At the r2SCAN meta-GGA level, SnSi5 (P3m1, trigonal) (+3.6% shear strain between [0001] and [11-20]) (remark: without LO-TO splitting) shows a highest zone-center phonon of 493 cm-1.